| Formula | Space group | Method | Remark | Formation energy per atom [eV/atom] |
|---|---|---|---|---|
| ScCuS2 | P-421m, no. 113 | PET-OMAD-S (machine-learned potential) | - | -1.33 |
| ordered ZnSe0.2Te0.8 | I-4m2, no. 119 | LDA | doubtful: it includes the strain energy of another functional's geometry | -0.41 |
| Mg2BiN | R-3m | r²SCAN+SOC | - | -0.61 |
| LiY2O3H | Immm | PBEsol | - | -2.68 |
| Hf2Zr3In | P4/mmm, no. 123 | rSCAN | doubtful: it includes the strain energy of another functional's geometry | -0.12 |
| Y2VFeO2Se4 | C2/m | AM05 | doubtful: it includes the strain energy of another functional's geometry | -1.77 |
| yttrium chromite | R-3c, no. 167 | PBEsol | not the ground state | -2.80 |
| cubic boron arsenide | F-43m, no. 216 | MS-PBEl | - | -0.10 |
| Cs2PbZn2Se4 | C2/m, no. 12 | MACE-MPA-0+D3(BJ) (machine-learned potential) | - | -0.89 |
| HfRuNiAl | F-43m, no. 216 | RPA@PBEsol | doubtful: it includes the strain energy of another functional's geometry | -0.63 |
| ordered InP0.75Sb0.25 | I-42m, no. 121 | PET-OMat-S (machine-learned potential) | - | -0.17 |
| Sr2Lu2AgAuS6 | Amm2, no. 38 | r²SCAN+D4 | doubtful: it includes the strain energy of another functional's geometry | -1.84 |
| Ca2PtAu | Amm2, no. 38 | BEEF-vdW | - | -0.88 |
| HfCu3S4 | I-42m | r²SCAN+SOC | doubtful: it includes the strain energy of another functional's geometry | -0.79 |
| ZrNiAgAl | P-6m2, no. 187 | SevenNet-0 (machine-learned potential) | - | -0.34 |
| GaAl2Sb3 | C222, no. 21 | PET-OMAD-S (machine-learned potential) | - | -0.12 |
| GeHf2C3 | P3m1, no. 156 | MACE-MPA-0 (machine-learned potential) | - | -0.02 |
| Ti4C | I41/amd, no. 141 | PBEsol | - | -0.30 |
| TiNi4 | I4/m, no. 87 | optPBE-vdW | - | -0.31 |
| ordered Zn0.25Cd0.75S0.25Te0.75 | Cm, no. 8 | HSE06 | - | -0.64 |
| LuCu2 | Fd-3m, no. 227 | HSE06 | doubtful: it includes the strain energy of another functional's geometry | -0.14 |
| CaIrPtO6 | P312 | r²SCAN+rVV10 | - | -1.34 |
| Rh3Pt | I4/mmm | WC | - | -0.02 |
| BaRuPb2O6 | R-3, no. 148 | SevenNet-l3i5 (machine-learned potential) | - | -1.33 |